DFT results

Compound & Symmetry & Case & Method & Remark & Result \\
\hline
Hf$_3$SnS$_4$Se$_4$ & P3m1 & Br at the S position (BrS) (site 2 of 4), substitution level 1/12 & r²SCAN+D3(BJ) & doubtful: the moment doesn't fit the electron count, so bands are partly filled on this k-mesh & computed widest gap near the Fermi level 0.677 eV; computed gap between filled and empty levels 0.000 eV \\
Sn$_3$SeTe$_2$ & P$\bar{3}$m1 & Sb at the Se position (SbSe), substitution level 1/4 & PBEsol & doubtful & substitution energy 0.99 eV \\